Simulation summary

[RPBE ΔSCF on r2SCAN+rVV10 geometries] clean TiN(100) slab, N atom (bonded to 2 C, and to Ti of the surface) of intact adsorbed imidazole, surface coverage 0.86 nm⁻² (remark: its lab check passed, but had no case like this; the hole is probably overscreened in this small cell): N 1s binding energy (referenced to the Fermi level, calibrated to one measured line) = 399.83 eV, N 1s binding energy shift relative to the substrate peak = 2.61 eV
[r2SCAN+rVV10//rev-vdW-DF2] CH₂NC* dissociation to CHNC* + H* on the CoSi(100) surface exposing both Co and Si (remark: not checked against measurements; the slab's lower magnetic state isn't used): reaction energy at infinite separation of the adsorbed species = 0.32 eV